[MACE-MPA-0 (machine-learned potential)] Ir6PtNi (P-6m2): lowest optical phonon at the zone centre (negative if imaginary) = 72.13 cm⁻¹